{"compound": "cubic ordered Al0.25Ga0.75", "space_group": "Pm-3m, cubic", "method": "r2SCAN meta-GGA", "remark": "doubtful", "enthalpy of mixing ΔH_mix with respect to pure Fm-3m aluminum and Fm-3m gallium [meV/atom]": 29.41}
{"compound": "cubic ordered Al0.875Ga0.125", "space_group": "Fm-3m, cubic", "method": "rVV10", "remark": "doubtful: it includes the strain energy of another functional's geometry", "enthalpy of mixing ΔH_mix with respect to pure Fm-3m aluminum and Fm-3m gallium [meV/atom]": 22.28}
{"compound": "tetragonal ordered Al0.5Ga0.5", "space_group": "P4/mmm, tetragonal", "method": "DFT (PBE)", "remark": "doubtful: the cell and its end members may not have kept one structure", "enthalpy of mixing ΔH_mix with respect to pure Fm-3m aluminum and Fm-3m gallium [meV/atom]": 44.14}